Computed values

formula	symmetry	case	method	remark	result
Cu2MgSiTeSe3	Cm	p-type transport	HSE06 with spin–orbit coupling	-	Seebeck coefficient at 900 K (doping 1e+18 per cm³) 704 μV/K; Seebeck coefficient at 900 K (doping 1e+19 per cm³) 506 μV/K; Seebeck coefficient at 900 K (doping 1e+20 per cm³) 317 μV/K; Seebeck coefficient at 900 K (doping 1e+21 per cm³) 153 μV/K
BTe	R-3m	p-type transport	r2SCAN with spin–orbit coupling	-	Seebeck coefficient at 900 K (doping 1e+18 per cm³) 603 μV/K; Seebeck coefficient at 900 K (doping 1e+19 per cm³) 406 μV/K; Seebeck coefficient at 900 K (doping 1e+20 per cm³) 220 μV/K; Seebeck coefficient at 900 K (doping 1e+21 per cm³) 68 μV/K
Bi2SiO5	Cmc21	holes	HSE06 with spin–orbit coupling	-	Seebeck coefficient at 900 K (doping 1e+18 per cm³) 753 μV/K; Seebeck coefficient at 900 K (doping 1e+19 per cm³) 555 μV/K; Seebeck coefficient at 900 K (doping 1e+20 per cm³) 358 μV/K; Seebeck coefficient at 900 K (doping 1e+21 per cm³) 174 μV/K
elpasolite (K2NaAlF6)	-	p-type transport	HSE06 with spin–orbit coupling	The holes are so heavy that they may hop rather than move in bands, which the calculation assumes	Seebeck coefficient at 900 K (doping 1e+18 per cm³) 900 μV/K; Seebeck coefficient at 900 K (doping 1e+19 per cm³) 702 μV/K; Seebeck coefficient at 900 K (doping 1e+20 per cm³) 503 μV/K; Seebeck coefficient at 900 K (doping 1e+21 per cm³) 304 μV/K
Cu2HgSnSeS3	Cm	holes	HSE06 with spin–orbit coupling	-	Seebeck coefficient at 900 K (doping 1e+18 per cm³) 11 μV/K; Seebeck coefficient at 900 K (doping 1e+19 per cm³) 488 μV/K; Seebeck coefficient at 900 K (doping 1e+20 per cm³) 324 μV/K; Seebeck coefficient at 900 K (doping 1e+21 per cm³) 149 μV/K
BaZnOSe	Cmcm	electrons	r2SCAN with spin–orbit coupling	-	Seebeck coefficient at 900 K (doping 1e+18 per cm³) -560 μV/K; Seebeck coefficient at 900 K (doping 1e+19 per cm³) -364 μV/K; Seebeck coefficient at 900 K (doping 1e+20 per cm³) -182 μV/K
ordered Mg0.5Zn0.5SnAs2	I-4	p-type transport	r2SCAN with spin–orbit coupling	The undoped crystal's own electrons and holes change the coefficient by 10 μV/K or more up to 10¹⁹ per cm³ at 900 K, and the second set's often at heavier doping and lower temperature too. Those values hang on the gap, and on giving electrons and holes the same relaxation time. r2SCAN usually makes a gap too narrow. HSE06 gives these bands a gap of 0.93 eV	Seebeck coefficient at 900 K (doping 1e+18 per cm³) 141 μV/K; Seebeck coefficient at 900 K (doping 1e+19 per cm³) 440 μV/K; Seebeck coefficient at 900 K (doping 1e+20 per cm³) 264 μV/K; Seebeck coefficient at 900 K (doping 1e+21 per cm³) 116 μV/K
Sr2PO3N	Pnma	electron carriers	r2SCAN with spin–orbit coupling	-	Seebeck coefficient at 900 K (doping 1e+18 per cm³) -551 μV/K; Seebeck coefficient at 900 K (doping 1e+19 per cm³) -354 μV/K; Seebeck coefficient at 900 K (doping 1e+20 per cm³) -172 μV/K; Seebeck coefficient at 900 K (doping 1e+21 per cm³) -75 μV/K
Bi7Ta3O18	P1	p-type transport	HSE06	The holes are so heavy that they may hop rather than move in bands, which the calculation assumes	Seebeck coefficient at 900 K (doping 1e+18 per cm³) 705 μV/K; Seebeck coefficient at 900 K (doping 1e+19 per cm³) 507 μV/K; Seebeck coefficient at 900 K (doping 1e+20 per cm³) 307 μV/K; Seebeck coefficient at 900 K (doping 1e+21 per cm³) 102 μV/K
BaZrWO6	P-31c	p-type transport	r2SCAN with spin–orbit coupling	-	Seebeck coefficient at 900 K (doping 1e+18 per cm³) 758 μV/K; Seebeck coefficient at 900 K (doping 1e+19 per cm³) 560 μV/K; Seebeck coefficient at 900 K (doping 1e+20 per cm³) 364 μV/K; Seebeck coefficient at 900 K (doping 1e+21 per cm³) 183 μV/K
K2ZnBr4	P21	electrons	r2SCAN with spin–orbit coupling	-	Seebeck coefficient at 900 K (doping 1e+18 per cm³) -522 μV/K; Seebeck coefficient at 900 K (doping 1e+19 per cm³) -326 μV/K; Seebeck coefficient at 900 K (doping 1e+20 per cm³) -146 μV/K
beta-LiAl	Fd-3m	holes	r2SCAN with spin–orbit coupling	The undoped crystal's own electrons and holes change the coefficient by 10 μV/K or more up to 10²⁰ per cm³ at 300 K, up to 10²¹ at 600 K and up to 10²¹ at 900 K, and the second set's often at heavier doping and lower temperature too. Those values, of which some even have their sign reversed, hang on the overlap, and on giving electrons and holes the same relaxation time. r2SCAN can close a real gap. HSE06 gives these bands no gap	Seebeck coefficient at 900 K (doping 1e+18 per cm³) -27 μV/K; Seebeck coefficient at 900 K (doping 1e+19 per cm³) -27 μV/K; Seebeck coefficient at 900 K (doping 1e+20 per cm³) -23 μV/K; Seebeck coefficient at 900 K (doping 1e+21 per cm³) 20 μV/K